First-principles data

Task: estimate the r²SCAN on r²SCAN+rVV10 geometries result for a Cl atom (bonded to Ta, and to Si of the surface; Cl-Ta 2.85 Å, Cl-surface Si 2.08 Å) of intact adsorbed TaCl5 on bare β-Si3N4(0001) (coverage 0.67 per nm²) (remark: the surface is metastable, as it has a lower form; partly dissociated, with a bond stretched by over 18%).
Answer: Bader charge of Cl (ground state) -0.70 e, Bader charge of Cl (with the core hole, counting its charge) -0.01 e and adsorbate's gain of Bader electrons with the core hole (which overstates the charge transfer) 0.22

Q: What does r²SCAN on r²SCAN+rVV10 geometries give for a Cl atom (bonded to Si of the surface) of reacted TiCl4 (split into Cl3Ti (on Ge and Si) and Cl (on Si)) on pristine Si0.5Ge0.5(100) with buckled dimers in a p(2×2) arrangement (adsorption density 0.82 nm⁻²) (remark: one random arrangement of the alloy; other products may be lower)?
A: The Bader charge of Cl (ground state) is -0.77 e, the Bader charge of Cl (with the core hole, counting its charge) is -0.03 e and the adsorbate's gain of Bader electrons with the core hole (which overstates the charge transfer) is 0.16.

Q: What does r²SCAN on r²SCAN+rVV10 geometries give for a Cl atom (in Cl3W; bonded to W) of reacted WCl5 (split into Cl3W (on Si) and 2 × Cl (on Si)) on clean (100) surface of silicon with p(2×2) ordering of buckled dimers (adsorption density 0.85 nm⁻²) (remark: other products may be lower; less sure, as electrons probably drifted into a level that the hole pulls down)?
A: The Bader charge of Cl (with the core hole, counting its charge) is 0.09 e and the adsorbate's gain of Bader electrons with the core hole (which overstates the charge transfer) is 0.60.

Q: What does r²SCAN on r²SCAN+rVV10 geometries give for a Cl atom (bonded to P, and to Ru of the surface; one of 2 alike) of intact adsorbed PCl3 on adsorbate-free Ru (0001) facet (adsorption density 0.99 nm⁻²) (remark: at best metastable, as a reacted form is lower)?
A: The Bader charge of Cl (ground state) is -0.45 e, the Bader charge of Cl (with the core hole, counting its charge) is 0.00 e and the adsorbate's gain of Bader electrons with the core hole (which overstates the charge transfer) is 0.77.